Simulation summary

- CH$_{3}$CH(ads) → CH$_{3}$(ads) + CH(ads) on Mo(110): harmonic transition-state theory on RPBE//rev-vdW-DF2 log₁₀ of the forward rate constant k$_{f}$ (s⁻¹) at 200 °C 3.7, log₁₀ of the forward rate constant k$_{f}$ (s⁻¹) at 300 °C 5.5, log₁₀ of the forward rate constant k$_{f}$ (s⁻¹) at 400 °C 6.7, 300 °C reverse rate constant per site at unit coverages, log10(k/s⁻¹) -2.0
- the reaction cyclo[C(CH2CH3)(SiH2)CHCHCHCH]* → cyclo[C(CH2CH3)(SiH)CHCHCHCH]* + H* on Ni/Si-terminated NiSi(010) (axes b < a < c): harmonic transition-state theory on optB88-vdW//rev-vdW-DF2 (remark: the same calculation in rev-vdW-DF2 missed its lab check on barriers) log₁₀ of the forward rate constant k$_{f}$ (s⁻¹) at 200 °C 10.5, log₁₀ of the forward rate constant k$_{f}$ (s⁻¹) at 300 °C 11.0, log₁₀ of the forward rate constant k$_{f}$ (s⁻¹) at 400 °C 11.4, 300 °C reverse rate constant per site at unit coverages, log10(k/s⁻¹) 8.8
- surface reaction Ru(CH$_{2}$C(CH)CH$_{2}$)(CO)$_{3}$* = Ru(CO)$_{3}$* + CH$_{2}$C(CH)CH$_{2}$* at Ru(0001): harmonic transition-state theory on optB88-vdW//rev-vdW-DF2 (remark: the same calculation in rev-vdW-DF2 missed its lab check on barriers; a ligand is bound by another atom than usual; only an estimate, as no saddle converged) log₁₀ of the forward rate constant k$_{f}$ (s⁻¹) at 200 °C 8.9, log₁₀ of the forward rate constant k$_{f}$ (s⁻¹) at 300 °C 9.8, log₁₀ of the forward rate constant k$_{f}$ (s⁻¹) at 400 °C 10.4
- reaction SiN(C(CH3)(NCH3))(CH3)* → Me-amd* + Si* on Ru/Si-terminated CsCl-type RuSi(110), Me-amd: N,N'-dimethylacetamidinate: harmonic transition-state theory on r2SCAN+rVV10//rev-vdW-DF2 (remark: the same calculation in rev-vdW-DF2 missed its lab check on barriers; the barrier may be far too high, as the path may not begin at the reactant's lowest pose) log₁₀ of the forward rate constant k$_{f}$ (s⁻¹) at 200 °C 7.8, log₁₀ of the forward rate constant k$_{f}$ (s⁻¹) at 300 °C 8.6, log₁₀ of the forward rate constant k$_{f}$ (s⁻¹) at 400 °C 9.2, 300 °C reverse rate constant per site at unit coverages, log10(k/s⁻¹) 9.3
- detachment of acac from SiH$_{3}$ in SiH$_{3}$OC(CH$_{3}$)(CHC(CH$_{3}$)(O))* on Rh(111), with both fragments remaining adsorbed, acac: acetylacetonate: harmonic transition-state theory on optB88-vdW//rev-vdW-DF2 (remark: the same calculation in rev-vdW-DF2 missed its lab check on barriers; a lower, chelated state may have been missed; the barrier may be far too high, as the path may not begin at the reactant's lowest pose; it probably has a faster way to split; no saddle was found on the path; a reactant or product has no intact minimum; further bonds break past the saddle) log₁₀ of the forward rate constant k$_{f}$ (s⁻¹) at 200 °C 5.2, log₁₀ of the forward rate constant k$_{f}$ (s⁻¹) at 300 °C 6.9, log₁₀ of the forward rate constant k$_{f}$ (s⁻¹) at 400 °C 8.1
- the reaction CH3CHNCH3* → CH3CNCH3* + H* on Al/Rh-terminated RhAl(110): harmonic transition-state theory on optB88-vdW//rev-vdW-DF2 (remark: the same calculation in rev-vdW-DF2 missed its lab check on barriers) log₁₀ of the forward rate constant k$_{f}$ (s⁻¹) at 200 °C 11.2, log₁₀ of the forward rate constant k$_{f}$ (s⁻¹) at 300 °C 11.6, log₁₀ of the forward rate constant k$_{f}$ (s⁻¹) at 400 °C 11.9, 300 °C reverse rate constant per site at unit coverages, log10(k/s⁻¹) 6.2, log10 of the fraction of gas-phase collisions with the surface that lead to reaction at 300 °C 0.0
- the reaction TaI5* → TaI4* + I* on Al-terminated Al3Ta(110): harmonic transition-state theory on r2SCAN+rVV10//rev-vdW-DF2 (remark: the same calculation in rev-vdW-DF2 missed its lab check on barriers) log₁₀ of the forward rate constant k$_{f}$ (s⁻¹) at 200 °C 8.8, log₁₀ of the forward rate constant k$_{f}$ (s⁻¹) at 300 °C 9.4, log₁₀ of the forward rate constant k$_{f}$ (s⁻¹) at 400 °C 9.9, 300 °C reverse rate constant per site at unit coverages, log10(k/s⁻¹) -1.7, log10 of the fraction of gas-phase collisions with the surface that lead to reaction at 300 °C 0.0
- CH$_{3}$C(O)CC(CH$_{2}$)O(ads) → CH$_{3}$C(O)CC(CH)O(ads) + H(ads) on the Ir(211) surface: harmonic transition-state theory on rev-vdW-DF2 (remark: this method missed its lab check on barriers) log₁₀ of the forward rate constant k$_{f}$ (s⁻¹) at 200 °C 7.4, log₁₀ of the forward rate constant k$_{f}$ (s⁻¹) at 300 °C 8.3, log₁₀ of the forward rate constant k$_{f}$ (s⁻¹) at 400 °C 9.0, 300 °C reverse rate constant per site at unit coverages, log10(k/s⁻¹) 4.9
- NH$_{2}$N* decomposition to NH$_{2}$* + N* on the mixed N–Ti termination of TiN(100): harmonic transition-state theory on rev-vdW-DF2 (remark: this method missed its lab check on barriers) log₁₀ of the forward rate constant k$_{f}$ (s⁻¹) at 200 °C 2.6, log₁₀ of the forward rate constant k$_{f}$ (s⁻¹) at 300 °C 4.4, log₁₀ of the forward rate constant k$_{f}$ (s⁻¹) at 400 °C 5.7, 300 °C reverse rate constant per site at unit coverages, log10(k/s⁻¹) 0.0
- reaction Mo(N(CH3)2)2* + H* → Mo(N(CH3)2)* + HN(CH3)2* on Si-terminated hexagonal MoSi2(10-11): harmonic transition-state theory on optB88-vdW//rev-vdW-DF2 (remark: the same calculation in rev-vdW-DF2 missed its lab check on barriers; a lower path, on which other bonds change too, may exist) 200 °C forward rate constant per site at unit coverages, log10(k/s⁻¹) -2.4, 300 °C forward rate constant per site at unit coverages, log10(k/s⁻¹) 0.5, 400 °C forward rate constant per site at unit coverages, log10(k/s⁻¹) 2.6, 300 °C reverse rate constant per site at unit coverages, log10(k/s⁻¹) 1.3
- dissociation of adsorbed CH$_{2}$OH into adsorbed CH$_{2}$ and OH on the Si-terminated (112) surface of tetragonal WSi$_{2}$: harmonic transition-state theory on r2SCAN+rVV10//rev-vdW-DF2 (remark: the same calculation in rev-vdW-DF2 missed its lab check on barriers) log₁₀ of the forward rate constant k$_{f}$ (s⁻¹) at 200 °C 3.0, log₁₀ of the forward rate constant k$_{f}$ (s⁻¹) at 300 °C 4.6, log₁₀ of the forward rate constant k$_{f}$ (s⁻¹) at 400 °C 5.7
- SiCl$_{2}$F_ad → SiClF_ad + Cl_ad on δ-Ni$_{2}$Si (100) (Ni-terminated, axes b < a < c): harmonic transition-state theory on RPBE//rev-vdW-DF2 (remark: only an estimate, as no saddle converged) log₁₀ of the forward rate constant k$_{f}$ (s⁻¹) at 200 °C 8.5, log₁₀ of the forward rate constant k$_{f}$ (s⁻¹) at 300 °C 9.2, log₁₀ of the forward rate constant k$_{f}$ (s⁻¹) at 400 °C 9.7, 300 °C reverse rate constant per site at unit coverages, log10(k/s⁻¹) 8.8
- Ir(C$_{2}$H$_{4}$)$_{2}$(ads) → Ir(C$_{2}$H$_{4}$)(ads) + C$_{2}$H$_{4}$(ads) on mixed-terminated (Al/Ir) IrAl(110): harmonic transition-state theory on rev-vdW-DF2 (remark: this method missed its lab check on barriers) log₁₀ of the forward rate constant k$_{f}$ (s⁻¹) at 200 °C 5.9, log₁₀ of the forward rate constant k$_{f}$ (s⁻¹) at 300 °C 7.2, log₁₀ of the forward rate constant k$_{f}$ (s⁻¹) at 400 °C 8.1, 300 °C reverse rate constant per site at unit coverages, log10(k/s⁻¹) 5.5
- Al(C$_{2}$H$_{5}$)$_{3}$Br* + TiBr$_{3}$* → Al(C$_{2}$H$_{5}$)$_{2}$Br* + Ti(C$_{2}$H$_{5}$)Br$_{3}$* step on the (110) surface of Al$_{3}$Ti with Al termination: harmonic transition-state theory on RPBE//rev-vdW-DF2 (remark: the program warned about an electronic state; the barrier may be too low, as DFT didn't follow the whole path; a reactant or product has no intact minimum) 200 °C forward rate constant per site at unit coverages, log10(k/s⁻¹) 3.8, 300 °C forward rate constant per site at unit coverages, log10(k/s⁻¹) 5.2, 400 °C forward rate constant per site at unit coverages, log10(k/s⁻¹) 6.2
- the reaction CHOH* → COH* + H* on Sc/Si-terminated ScSi(010) (axes c < a < b): harmonic transition-state theory on RPBE//rev-vdW-DF2 log₁₀ of the forward rate constant k$_{f}$ (s⁻¹) at 200 °C 2.7, log₁₀ of the forward rate constant k$_{f}$ (s⁻¹) at 300 °C 4.6, log₁₀ of the forward rate constant k$_{f}$ (s⁻¹) at 400 °C 6.0
- the reaction Ir(CH3C(O)CHC(CH2)O)* → Ir* + CH3C(O)CHC(CH2)O* on Si-terminated IrSi(011) (axes b < a < c): harmonic transition-state theory on optB88-vdW//rev-vdW-DF2 (remark: the same calculation in rev-vdW-DF2 missed its lab check on barriers; the surface itself rearranges; the barrier may be too low, as DFT didn't follow the whole path; DFT didn't follow the whole path) log₁₀ of the forward rate constant k$_{f}$ (s⁻¹) at 200 °C 3.7, log₁₀ of the forward rate constant k$_{f}$ (s⁻¹) at 300 °C 5.3, log₁₀ of the forward rate constant k$_{f}$ (s⁻¹) at 400 °C 6.5, 300 °C reverse rate constant per site at unit coverages, log10(k/s⁻¹) 5.9